First-principles data

[r2SCAN meta-GGA] ScRhSi3 [Cmmm]: ε2 at 0.5 eV excluding the intraband (Drude) term = 53, ε2 at 0.75 eV excluding the intraband (Drude) term = 32, ε2 at 1 eV excluding the intraband (Drude) term = 26, ε2 at 1.25 eV excluding the intraband (Drude) term = 17, ε2 at 1.5 eV excluding the intraband (Drude) term = 14, ε2 at 2 eV excluding the intraband (Drude) term = 14
[r2SCAN meta-GGA] Zr6MoTe2 [P-62m]: molybdenum site moment = 0.21 μ_B
[r2SCAN meta-GGA] Y3Pt2Ag [Cmmm]: reflectivity at 450 nm = 27 %, reflectivity at 550 nm = 48 %, reflectivity at 633 nm = 51 %, reflectivity at 650 nm = 51 %
[r2SCAN+rVV10] GdPdBi [F-43m]: nearest-neighbour Gd–Pd distance = 2.90 angstrom, nearest-neighbour Pd–Bi distance = 2.90 angstrom